Computed values

[derived from HSE06, and from the study of self-trapping (r2SCAN, with the carrier's self-interaction removed), with any spin-orbit correction] BaMg2O3 (Cmc21): computed energy gap, corrected for any spin-orbit coupling, minus the depth of the self-trapped hole (STH) state measured from the VBM = 3.57 eV